formula, case, theory, remark, "removal energy (at the easiest site found, with any ligands taken from the surface) [eV]"
"Si(111), with one H on each top Si atom, after adsorbing 10.4 H per nm²", "removal of one surface atom as SiH2(g), 1.15 nm² cell", r2SCAN+rVV10, "not checked against measurements; a rebuilt layer, which a real surface needn't reach; an upper bound", 4.98
HF/AlN(101̄0) (6.5 molecules nm⁻² adsorbed on the clean surface), "removal of one surface atom as NH3(g), 0.93 nm² surface cell", rev-vdW-DF2//r2SCAN+rVV10, not checked against measurements; an upper bound, 6.13
HF/GaAs(110) (8.9 molecules nm⁻² adsorbed on the clean surface), "removal of one surface atom as GaF(g), 1.35 nm² surface cell", r2SCAN+rVV10, not checked against measurements; an upper bound, 3.30
initially clean Cu(100) after adsorption of 7.9 Br atoms per nm², "removal of one surface atom as Cu(g), 1.01 nm² surface cell", RPBE//r2SCAN+rVV10, not checked against measurements; an upper bound, 3.19
initially clean Al(111) after adsorption of 3.6 Br atoms per nm², "removal of one surface atom as AlBr3(g), 0.83 nm² surface cell", r2SCAN+rVV10, not checked against measurements; an upper bound, 1.52
"Cl-substituted a-InGaZnO₄ (initially bare, 7.7 O nm⁻² replaced, 2 Cl for each)", "removal of one surface atom as ZnCl2(g), 1.16 nm² surface cell", HSE06//r2SCAN+rVV10, "not checked against measurements; a rebuilt layer, which a real surface needn't reach; an upper bound; one patch of a glass that a learned potential made", 1.03
"bare Si0.5Ge0.5(100), with buckled dimers (p(2×2))", "removal of one surface atom as Ge(g), 1.23 nm² surface cell", RPBE//r2SCAN+rVV10, not checked against measurements; an upper bound; one random arrangement of the alloy, 4.19
rearranged m-HfO₂(001) slab with HCl adsorbed on the bare surface at an areal density of 8.5 nm⁻², "removal of one surface atom as H2O(g), 1.05 nm² surface cell", rev-vdW-DF2//r2SCAN+rVV10, "not checked against measurements; a rebuilt layer, which a real surface needn't reach; an upper bound", 2.15